formula & space group & case & theory & energy relative to the unstrained cell [meV/atom] & mean in-plane stress, positive in tension [GPa] \\
\hline
CdZnO$_{2}$ & P3m1, trigonal & +0.75% (10$\bar{1}$0) biaxial strain & DFT-PBEsol & 0.640 & 1.074 \\
InGaPSb & Pmm2, orthorhombic & -0.8% (010) biaxial strain & PET-MAD-S 1.6 (machine-learned potential) & 1.216 & -0.898 \\
MgZnAl$_{4}$O$_{8}$ & F$\bar{4}$3m, cubic & +2.4% (001) biaxial strain & PET-OMAD-S (machine-learned potential) & 8.291 & 5.546 \\
B1 InN & - & -0.75% (001) biaxial strain & DFT-PBEsol & 1.543 & -2.411 \\